DFT results

When Sc₄Cu₃Ru (Im3̄m, no. 229) is calculated with PET-OMAD-S (machine-learned potential), the compression modulus is 105 GPa.
When Mn2FeOsSi8 (I4/mmm) is calculated with GGA-PBEsol, the compression modulus is 191 GPa.
We ran PET-OMAD-S+D3(BJ) (machine-learned potential) on ordered Al₀.₂Ga₀.₈N (I4/m, no. 87) and found that its compression modulus is 247 GPa.
We ran GGA-PBEsol on ordered Ge₀.₁₂₅Si₀.₈₇₅C (F4̄3m, no. 216) and found that its compression modulus is 217 GPa.
We ran MACE-MPA-0 (machine-learned potential) on ordered Sr₀.₅Ca₁.₅SnO₄ (Pm, no. 6) and found that its compression modulus is 113 GPa.
We ran GGA-PBEsol on Pt₂Ge₃SeTe₄ (Imm2, no. 44) and found that its compression modulus is 81 GPa.
When ordered Hg₀.₅Zn₀.₅BeSSe (Cmm2, no. 35) is calculated with MACE-MPA-0 (machine-learned potential), the compression modulus is 67 GPa.
We ran GGA-PBEsol on ordered Sn₀.₂₅Ge₀.₇₅Pb₂ (P3m1, no. 156) and found that its compression modulus is 36 GPa.
When MgTaAu2 (Pmmm) is calculated with HSE, the compression modulus is 131 GPa.
We ran GGA-PBEsol on Ti₇AlN₂ (Fm3̄m, no. 225) and found that its compression modulus is 174 GPa.
When Pt₃Pd₅ (R3̄m, no. 166) is calculated with EAM (force field), the compression modulus is 257 GPa.
When BaYAgSSe₂ (Cmcm, no. 63) is calculated with GGA-PBEsol, the compression modulus is 54 GPa.
We ran HSE on BaScMg2In2 (P-3m1) and found that its compression modulus is 38 GPa.
When Ir₅Pt (Cmmm, no. 65) is calculated with SevenNet-0 (machine-learned potential), the compression modulus is 307 GPa.
We ran GGA-PBEsol on Zr₆CN₅ (P4/mmm, no. 123) and found that its compression modulus is 264 GPa.
When Ti3CoRh2 (P4/mmm) is calculated with GGA-PBEsol, the compression modulus is 199 GPa.